Computed values

crystal  symmetry  case  theory  remark  result
Hf2CN  P4/nmm  (100) surface, 9.7 Å film  MS1  -  DOS within ~0.2 eV of E<sub>F</sub> 0.377 states/eV per atom
tetragonal Au<sub>5</sub>La<sub>4</sub>Ca  P4/mmm  (101) face, 10.8 Å thick film  r2SCAN+SOC  doubtful: it includes the strain energy of another functional's geometry  surface energy per unit area 1.03 J/m^2
tetragonal CuNiCo<sub>2</sub>  I-4m2  (100) face, 3.5 Å thick film  r2SCAN meta-GGA  -  DOS within ~0.2 eV of E<sub>F</sub> 0.863 states/eV per atom; spin polarisation in the vicinity of the Fermi level -68.19 %; max. atomic spin moment m<sub>s</sub> 1.972 Bohr magnetons
monoclinic CaSr<sub>6</sub>Ba<sub>2</sub>  C2/m  -  HSE06 hybrid DFT  -  theoretical energy band gap 0.00 eV
tetragonal Zn<sub>4</sub>Cu<sub>4</sub>Hf  I4/mmm  -  r2SCAN meta-GGA  -  theoretical energy band gap 0.00 eV
A15 IrMo<sub>3</sub>  -  -  DFT (PBEsol)  -  DOS within ~0.4 eV of E<sub>F</sub> 1.073 states/eV per atom
rhombohedral In<sub>3</sub>YTe<sub>4</sub>  R-3m  neutral In vacancy (site 2 of 2), supercell size: 32 atoms, reference: pure elements  MACE-MPA-0 (machine-learned potential)  -  defect formation energy 0.31 eV
tetragonal Al<sub>5</sub>Ni<sub>2</sub>Co<sub>2</sub>Rh  P4/mmm  -  DFT (PBEsol)  -  magnetization M 0.03 μB per atom
HfPd5In4  P4/mmm  -  HSE06 hybrid DFT  -  theoretical energy band gap 0.00 eV
6R-TaS2  R3m  I substituting for S (site 1 of 4), 2.78% I  vdW-DF-C09  doubtful: the cells may differ in a second way, such as a distortion that only some of them made, so their differences needn't come from the stated change  DOS within ~0.4 eV of E<sub>F</sub> 0.466 states/eV per atom
orthorhombic AlMoSr<sub>4</sub>O<sub>8</sub>  Cmmm  neutral Sr vacancy (site 1 of 2), 28-atom simulation cell  r2SCAN+D3(BJ)  doubtful: differences from other cells or methods may come from unequal k-meshes, smearings or other settings  max. atomic spin moment m<sub>s</sub> 0.000 Bohr magnetons
Pt<sub>2</sub>HfS<sub>3</sub>Se<sub>3</sub>  -  S-site As (site 2 of 3) in a sheet, 1/9 substitution  HSE06 hybrid DFT  -  theoretical largest gap near E<sub>F</sub> 1.624 eV; theoretical gap between the highest occupied and lowest unoccupied levels 0.000 eV
monoclinic ordered LiIn<sub>2</sub>BiSe<sub>1.5</sub>S<sub>0.5</sub>  C2  -  BEEF-vdW  doubtful: it includes the strain energy of another functional's geometry  energy of mixing ΔE<sub>mix</sub> (reference states: LiIn<sub>2</sub>BiSe<sub>2</sub> and LiIn<sub>2</sub>BiS<sub>2</sub>, both in space group I-4m2) 0.049 meV atom⁻¹
La2Rh3Al  R-3m  neutral H interstitial, 24-atom cell, from the pure elements  rev-vdW-DF2  doubtful: it includes the strain energy of another functional's geometry  defect formation energy -0.02 eV
trigonal Zn<sub>3</sub>Be<sub>3</sub>SeTe<sub>5</sub>  P3m1  Te-site Sb (site 5 of 5), 1/15 substitution  DFT (PBEsol)  -  theoretical largest gap near E<sub>F</sub> 0.625 eV; theoretical gap between the highest occupied and lowest unoccupied levels 0.000 eV
monoclinic ordered In<sub>0.25</sub>Ga<sub>0.75</sub>As<sub>0.25</sub>Sb<sub>0.75</sub>  Cm  neutral Ga vacancy (next to 3 As, 1 Ga, 1 In and 1 Sb), 32-atom simulation cell  DFT (PBEsol)  -  DOS within ~0.4 eV of E<sub>F</sub> 0.391 states/eV per atom
NpSi2  C2/c  neutral Si interstitial, 24-atom cell  DFT (PBEsol)  -  largest host-atom relaxation distance 0.461 angstrom
orthorhombic GaInCa<sub>3</sub>  Cmcm  (001) face, 7.9 Å thick film  vdW-DF-cx  doubtful: it includes the strain energy of another functional's geometry  surface energy per unit area 0.83 J/m^2
triclinic CuAg<sub>2</sub>AsO<sub>4</sub>  P1  O-site H (site 3 of 4), 1/16 substitution  r2SCAN meta-GGA  -  total spin moment per cell 1 Bohr magnetons; max. atomic spin moment m<sub>s</sub> 0.611 Bohr magnetons
orthorhombic ordered InP<sub>0.2</sub>As<sub>0.2</sub>Sb<sub>0.6</sub>  Imm2  (010) face, 6.7 Å thick film  optPBE-vdW  -  ionization potential (IP) 4.74 eV
TiMnPd6Zn8  I4/mmm  -  r2SCAN meta-GGA  doubtful  magnetization M 0.16 μB per atom
trigonal Sn<sub>2</sub>TiZr<sub>2</sub>Se<sub>10</sub>  P3m1  neutral Sn-on-Zr antisite (site 1 of 2), supercell size: 45 atoms, reference: pure elements  DFT-LDA  doubtful: it includes the strain energy of another functional's geometry  defect formation energy 3.79 eV
monoclinic Bi<sub>2</sub>LaLi<sub>2</sub>Na  C2/m  -  r2SCAN meta-GGA  -  a-axis length 8.347 angstrom; b lattice parameter 4.819 angstrom; c-axis length 7.759 angstrom
orthorhombic MoMg<sub>3</sub>N<sub>3</sub>  Cmcm  N-site C (site 2 of 2), 1/12 substitution  r2SCAN meta-GGA  doubtful: the cells may differ in a second way, such as a distortion that only some of them made, so their differences needn't come from the stated change  a-axis length 7.814 angstrom; b lattice parameter 10.05 angstrom; c-axis length 4.493 angstrom; doped-site bond distance d<sub>avg</sub>, averaged over the 6 nearest neighbours 2.238 angstrom; volume change per atom 9.043 %